First-principles data

## zinc-blende InP, O<sub>P</sub>–Si<sub>In</sub> pair, charge +1, spin 1/2, about Cs symmetry, nucleus: In with 4 P at 2.55 to 2.58 Å, 4.17 Å from the atom with the most spin, mean of 2 alike
DD-PBE0 on HSE06 geometries results
remark: this charge is never the stable one
net spin within the atom's Voronoi cell: 0.008 electrons

## HfO<sub>2</sub> (Pca2<sub>1</sub>, no. 29), Si<sub>Hf</sub>–O<sub>i</sub> pair, charge -1, spin 1/2, about C1 symmetry, nucleus: Hf with 8 O at 2.08 to 2.36 Å, 2.13 Å from the atom with the most spin
r2SCAN on HSE06 geometries results
remark: this charge is never the stable one; the electron may be partly the host's own
net spin within the atom's Voronoi cell: -0.011 electrons

## 4H-SiC (P6<sub>3</sub>mc, no. 186), complex formed by Be incorporated on the Si sublattice and vanadium incorporated on the Si sublattice, 4H polytype, charge 0, spin 1/2, on the hexagonal site of Si and the quasi-cubic site of Si, about C1 symmetry, nucleus: C with 4 Si at 1.89 to 1.90 Å, 2.97 Å from the atom with the most spin
r2SCAN on HSE06 geometries results
net spin within the atom's Voronoi cell: 0.066 electrons

## ZrHfO<sub>4</sub> (Pc, no. 7), C<sub>O</sub>–F<sub>O</sub> pair, polar orthorhombic phase, Hf and Zr in alternate (001) planes, charge 0, spin 1/2, on the O site with 1 Hf and 2 Zr at a mean 2.11 Å and the O site with 2 Hf and 2 Zr at a mean 2.19 Å, about C1 symmetry, nucleus: Hf with 6 O at 2.07 to 2.31 Å and 1 C at 2.26 Å, 2.26 Å from the atom with the most spin
r2SCAN on HSE06 geometries results
remark: this charge is never the stable one
net spin within the atom's Voronoi cell: 0.046 electrons

## monoclinic ZrO<sub>2</sub> (P2<sub>1</sub>/c, no. 14), Sc<sub>Zr</sub>–Ti<sub>Zr</sub> pair, charge 0, spin 1/2, about C1 symmetry, nucleus: Sc with 7 O at 2.12 to 2.34 Å, part of the defect, 2.19 Å from the atom with the most spin
r2SCAN on HSE06 geometries results
remark: a lower, rearranged state exists
net spin within the atom's Voronoi cell: -0.010 electrons

## diamond cubic Si, In<sub>Si</sub>–Ni<sub>i</sub> pair, charge 0, spin 1/2, about Cs symmetry, nucleus: In with 4 Si at 2.48 to 2.68 Å and 1 Ni at 2.53 Å, part of the defect, 2.53 Å from the atom with the most spin
PBEsol on HSE06 geometries results
net spin within the atom's Voronoi cell: 0.084 electrons